Pb2RuF8 (space group C2/m) / r²SCAN shifted to the HSE06 gap / calculated absorption onset relative to the band gap: 1.38 eV / E_onset (direct absorption, α = 10/μm): 5.88 eV / 589 nm absorption coefficient due to k-conserving transitions: 0.00 per μm / theoretical maximum power conversion efficiency of a 0.5 μm thick solar cell from direct absorption: 1.9 %
sodium strontium uranium fluoride NaSr₂UF₈ (space group I4/mmm, #139) / r²SCAN+U shifted to the HSE06 gap / calculated absorption onset relative to the band gap: 0.99 eV / E_onset (direct absorption, α = 10/μm): 8.45 eV / 589 nm absorption coefficient due to k-conserving transitions: 0.00 per μm / theoretical maximum power conversion efficiency of a 0.5 μm thick solar cell from direct absorption: 1.3 %
TlPt2Se3 (space group P-3m1) / r²SCAN shifted to the HSE06 gap / calculated absorption onset relative to the band gap: 0.13 eV / E_onset (direct absorption, α = 10/μm): 1.47 eV / 589 nm absorption coefficient due to k-conserving transitions: 51 per μm / theoretical maximum power conversion efficiency of a 0.5 μm thick solar cell from direct absorption: 27.8 %
yttrium tungsten nitride YWN₃ (space group Ama2, #40) / r²SCAN shifted to the HSE06 gap / calculated absorption onset relative to the band gap: 0.31 eV / E_onset (direct absorption, α = 10/μm): 3.46 eV / 589 nm absorption coefficient due to k-conserving transitions: 0.00 per μm / theoretical maximum power conversion efficiency of a 0.5 μm thick solar cell from direct absorption: 6.1 %
thallium lanthanum praseodymium sulfide Tl₂LaPrS₄ (space group P2/m, #10) / r²SCAN+rVV10 shifted to the HSE06 gap (remark: 4f levels left out) / calculated absorption onset relative to the band gap: 0.78 eV / E_onset (direct absorption, α = 10/μm): 3.82 eV / 589 nm absorption coefficient due to k-conserving transitions: 0.00 per μm / theoretical maximum power conversion efficiency of a 0.5 μm thick solar cell from direct absorption: 2.7 %
ZnAg₂SiTe₄ (space group I-4, #82) / r²SCAN+rVV10 shifted to the HSE06 gap / calculated absorption onset relative to the band gap: 0.16 eV / E_onset (direct absorption, α = 10/μm): 2.30 eV / 589 nm absorption coefficient due to k-conserving transitions: 5.1 per μm / theoretical maximum power conversion efficiency of a 0.5 μm thick solar cell from direct absorption: 26.7 %
silver mercury indium telluride Ag₃Hg₂In₃Te₈ (space group P-4, #81) / r²SCAN+rVV10 shifted to the HSE06 gap / calculated absorption onset relative to the band gap: 0.08 eV / E_onset (direct absorption, α = 10/μm): 1.90 eV / 589 nm absorption coefficient due to k-conserving transitions: 17 per μm / theoretical maximum power conversion efficiency of a 0.5 μm thick solar cell from direct absorption: 21.6 %
potassium yttrium titanium selenide K₃Y₃TiSe₈ (space group R-3m, #166) / r²SCAN+rVV10 shifted to the HSE06 gap / calculated absorption onset relative to the band gap: 0.07 eV / E_onset (direct absorption, α = 10/μm): 2.31 eV / 589 nm absorption coefficient due to k-conserving transitions: 7.5 per μm / theoretical maximum power conversion efficiency of a 0.5 μm thick solar cell from direct absorption: 25.3 %
barium zirconium vanadium oxide Ba₃Zr₂VO₉ (space group C2/m, #12) / r²SCAN+U shifted to the HSE06 gap / calculated absorption onset relative to the band gap: 1.44 eV / E_onset (direct absorption, α = 10/μm): 4.42 eV / 589 nm absorption coefficient due to k-conserving transitions: 0.00 per μm / theoretical maximum power conversion efficiency of a 0.5 μm thick solar cell from direct absorption: 0.5 %
lanthanum bismuth telluride La₃BiTe₃ (space group R-3, #148) / r²SCAN shifted to the HSE06 gap + spin-orbit coupling / calculated absorption onset relative to the band gap: 0.22 eV / E_onset (direct absorption, α = 10/μm): 1.19 eV / 589 nm absorption coefficient due to k-conserving transitions: 14 per μm / theoretical maximum power conversion efficiency of a 0.5 μm thick solar cell from direct absorption: 15.0 %
Tl3YPu2Se6 (space group C2/m) / r²SCAN+rVV10 shifted to the HSE06 gap / calculated absorption onset relative to the band gap: 0.12 eV / E_onset (direct absorption, α = 10/μm): 3.21 eV / 589 nm absorption coefficient due to k-conserving transitions: 1.1 per μm / theoretical maximum power conversion efficiency of a 0.5 μm thick solar cell from direct absorption: 18.1 %
MoSe₃SBr (space group P-1, #2) / r²SCAN+rVV10 shifted to the HSE06 gap / calculated absorption onset relative to the band gap: 0.35 eV / E_onset (direct absorption, α = 10/μm): 2.55 eV / 589 nm absorption coefficient due to k-conserving transitions: 0.00 per μm / theoretical maximum power conversion efficiency of a 0.5 μm thick solar cell from direct absorption: 15.2 %
InBi₂S₄Cl (space group C2/m, #12) / r²SCAN+rVV10 shifted to the HSE06 gap / calculated absorption onset relative to the band gap: 0.25 eV / E_onset (direct absorption, α = 10/μm): 3.16 eV / 589 nm absorption coefficient due to k-conserving transitions: 0.00 per μm / theoretical maximum power conversion efficiency of a 0.5 μm thick solar cell from direct absorption: 10.1 %
Ag₂BaSiSe₃S (space group Cm, #8) / r²SCAN+rVV10 shifted to the HSE06 gap / calculated absorption onset relative to the band gap: 1.27 eV / E_onset (direct absorption, α = 10/μm): 3.24 eV / 589 nm absorption coefficient due to k-conserving transitions: 0.00 per μm / theoretical maximum power conversion efficiency of a 0.5 μm thick solar cell from direct absorption: 4.6 %
Tl4CeS4 (space group C2/m) / r²SCAN+rVV10 shifted to the HSE06 gap / calculated absorption onset relative to the band gap: 0.50 eV / E_onset (direct absorption, α = 10/μm): 2.48 eV / 589 nm absorption coefficient due to k-conserving transitions: 2.8 per μm / theoretical maximum power conversion efficiency of a 0.5 μm thick solar cell from direct absorption: 17.9 %
sodium calcium lead chloride Na₂CaPbCl₈ (space group P2/m, #10) / r²SCAN+rVV10 shifted to the HSE06 gap / calculated absorption onset relative to the band gap: 0.09 eV / E_onset (direct absorption, α = 10/μm): 2.46 eV / 589 nm absorption coefficient due to k-conserving transitions: 9.8 per μm / theoretical maximum power conversion efficiency of a 0.5 μm thick solar cell from direct absorption: 23.6 %
La3YTe6 (space group P21/c) / r²SCAN+rVV10 shifted to the HSE06 gap / calculated absorption onset relative to the band gap: 0.45 eV / E_onset (direct absorption, α = 10/μm): 2.43 eV / 589 nm absorption coefficient due to k-conserving transitions: 0.75 per μm / theoretical maximum power conversion efficiency of a 0.5 μm thick solar cell from direct absorption: 15.6 %
silver copper fluoride Ag₄CuF₆ (space group P4/mnc, #128) / r²SCAN shifted to the HSE06 gap / calculated absorption onset relative to the band gap: 0.68 eV / E_onset (direct absorption, α = 10/μm): 4.78 eV / 589 nm absorption coefficient due to k-conserving transitions: 0.00 per μm / theoretical maximum power conversion efficiency of a 0.5 μm thick solar cell from direct absorption: 3.5 %
K2PtAs2Se6 (space group P-3) / r²SCAN+rVV10 shifted to the HSE06 gap / calculated absorption onset relative to the band gap: 0.43 eV / E_onset (direct absorption, α = 10/μm): 2.27 eV / 589 nm absorption coefficient due to k-conserving transitions: 9.0 per μm / theoretical maximum power conversion efficiency of a 0.5 μm thick solar cell from direct absorption: 19.6 %
CaAc2RhO6 (space group P21/c) / r²SCAN shifted to the HSE06 gap / calculated absorption onset relative to the band gap: 0.03 eV / E_onset (direct absorption, α = 10/μm): 1.84 eV / 589 nm absorption coefficient due to k-conserving transitions: 37 per μm / theoretical maximum power conversion efficiency of a 0.5 μm thick solar cell from direct absorption: 20.5 %
potassium copper chloride K₃CuCl₅ (space group Ibam, #72) / r²SCAN+rVV10 shifted to the HSE06 gap / calculated absorption onset relative to the band gap: 0.06 eV / E_onset (direct absorption, α = 10/μm): 3.76 eV / 589 nm absorption coefficient due to k-conserving transitions: 0.00 per μm / theoretical maximum power conversion efficiency of a 0.5 μm thick solar cell from direct absorption: 14.9 %
potassium silver tin fluoride KAg₂SnF₈ (space group P2/m, #10) / r²SCAN shifted to the HSE06 gap / calculated absorption onset relative to the band gap: 0.01 eV / E_onset (direct absorption, α = 10/μm): 1.39 eV / 589 nm absorption coefficient due to k-conserving transitions: 9.3 per μm / theoretical maximum power conversion efficiency of a 0.5 μm thick solar cell from direct absorption: 23.3 %
calcium zinc hafnium sulfide Ca₂ZnHfS₅ (space group Cmc2₁, #36) / r²SCAN shifted to the HSE06 gap / calculated absorption onset relative to the band gap: 0.50 eV / E_onset (direct absorption, α = 10/μm): 3.80 eV / 589 nm absorption coefficient due to k-conserving transitions: 0.0099 per μm / theoretical maximum power conversion efficiency of a 0.5 μm thick solar cell from direct absorption: 11.1 %
ordered BaTe₀.₅S₀.₅ (space group R-3m, #166) / r²SCAN+rVV10 shifted to the HSE06 gap / calculated absorption onset relative to the band gap: 0.37 eV / E_onset (direct absorption, α = 10/μm): 3.02 eV / 589 nm absorption coefficient due to k-conserving transitions: 0.00 per μm / theoretical maximum power conversion efficiency of a 0.5 μm thick solar cell from direct absorption: 7.3 %